First-principles data

With r2SCAN+D3(BJ), we obtain for neutral V(Si) (site 6 of 11) in Ge4Si11C (space group No. 6) (32-atom cell, from the pure elements) (remark: doubtful: it includes the strain energy of another functional's geometry) a defect formation enthalpy ΔH_f of 1.67 eV.
Calculations on a neutral Ga-on-Ir antisite in BaCaIrGa (space group R3m) (28-atom cell, from the pure elements) with DFT-HSE06 (remark: doubtful: it includes the strain energy of another functional's geometry) yield a defect formation enthalpy ΔH_f of 0.41 eV.
Calculations on a neutral S vacancy (site 3 of 6) in NbW3S6Te2 (space group Cm) (24-atom cell, from the pure elements) with MACE-MPA-0 (machine-learned potential) (remark: doubtful: it includes the strain energy of another functional's geometry) yield a defect formation enthalpy ΔH_f of 2.90 eV.
With SevenNet-l3i5 (machine-learned potential), we obtain for a neutral Si vacancy (next to 3 Co and 1 Ni) in HfCoNiSi3 (space group R3m) (24-atom cell, from the pure elements) a defect formation enthalpy ΔH_f of 1.68 eV.
Calculations on neutral V(Rh) in LaRhAsO (space group No. 129) (32-atom cell, from the pure elements) with DFT-HSE06 (remark: doubtful: it includes the strain energy of another functional's geometry) yield a defect formation enthalpy ΔH_f of 1.54 eV.
Calculations on a neutral Ge vacancy in Cu2HgGeSe2Te2 (space group Fmm2) (32-atom cell, from the pure elements) with DFT-PBEsol yield a defect formation enthalpy ΔH_f of 1.58 eV.
Calculations on neutral V(Al) (next to 4 P) in In5Al2N2P5 (space group No. 44) (28-atom cell, from the pure elements) with N12 (remark: doubtful: it includes the strain energy of another functional's geometry) yield a defect formation enthalpy ΔH_f of 4.36 eV.
With rVV10, we obtain for neutral v(N) (next to 2 S) in VS2N3Cl2 (space group No. 2) (32-atom cell, from the pure elements) a defect formation enthalpy ΔH_f of -0.34 eV.